Calculated properties

Formula & Symmetry & Method & Result & experimental value \\
\hline
manganese chloride (MnCl) & I4/mmm & r²SCAN+U+rVV10 & mass per unit volume 3.39 g/cm3; energy relative to the most stable decomposition products 432 meV atom⁻¹ & - \\
Mo3Mn4P4 & Amm2 & r2SCAN & mass per unit volume 6.88 g/cm3; energy relative to the most stable decomposition products 47 meV atom⁻¹; cohesive energy (E_coh) 4.45 eV atom⁻¹; N(EF) 0.46 per eV per atom & - \\
Co7Si3 & R-3m & r2SCAN & mass per unit volume 7.79 g/cm3; energy relative to the most stable decomposition products 14 meV atom⁻¹; cohesive energy (E_coh) 4.98 eV atom⁻¹; N(EF) 0.62 per eV per atom & - \\
tantalum nickel silicide (Ta3Ni5Si) & P63/mcm & r2SCAN & mass per unit volume 12.51 g/cm3; energy relative to the most stable decomposition products 51 meV atom⁻¹; cohesive energy (E_coh) 6.17 eV atom⁻¹; N(EF) 0.76 per eV per atom & - \\
rubidium calcium arsenide (RbCaAs) & P4/nmm & r2SCAN & mass per unit volume 3.17 g/cm3 & - \\
Mg2NiCo2Se5 & P-4m2 & r2SCAN & mass per unit volume 4.42 g/cm3; cohesive energy (E_coh) 3.70 eV atom⁻¹ & - \\
ZnTh(BO3)2 & P-4n2 & r2SCAN & mass per unit volume 5.50 g/cm3; energy relative to the most stable decomposition products 57 meV atom⁻¹; cohesive energy (E_coh) 6.53 eV atom⁻¹ & - \\
CoFeO3 & R3c & r²SCAN+U & mass per unit volume 5.78 g/cm3; energy relative to the most stable decomposition products 62 meV atom⁻¹ & - \\
Cr3Fe2Sn3 intermetallic & P63/mmc & PBE & mass per unit volume 7.81 g/cm3; energy relative to the most stable decomposition products 215 meV atom⁻¹; cohesive energy (E_coh) 3.75 eV atom⁻¹; N(EF) 0.93 per eV per atom & - \\
manganese oxide (MnO) & I-4m2 & r2SCAN & mass per unit volume 4.62 g/cm3; cohesive energy (E_coh) 4.95 eV atom⁻¹ & MnO (cubic, Fm-3m): cohesive energy = 4.76 eV per atom (atomization enthalpy at 298 K, thermochemical cycle); MnO (manganosite, Fm-3m): density = 5.364 g/cm³ (printed as specific gravity) \\
strontium nickel oxide (Sr3NiO4) & Pm-3m & r2SCAN & mass per unit volume 5.18 g/cm3; energy relative to the most stable decomposition products 277 meV atom⁻¹; cohesive energy (E_coh) 4.94 eV atom⁻¹ & - \\
LaMnAsO & R-3m & r²SCAN+rVV10 & mass per unit volume 6.02 g/cm3; energy relative to the most stable decomposition products 95 meV atom⁻¹; cohesive energy (E_coh) 5.53 eV atom⁻¹ & - \\